DFT results

When CrCuAl in I4mm, No. 107 is calculated with GGA-PBEsol (remark: not the ground state; doubtful), the frequency of the lowest Γ-point optical mode (negative values denote imaginary frequencies) is 167.5 cm^-1.

When Mg3Y3ZnSi2 in P-62m, No. 189 is calculated with GGA-PBEsol, the frequency of the lowest Γ-point optical mode (negative values denote imaginary frequencies) is 120.4 cm^-1.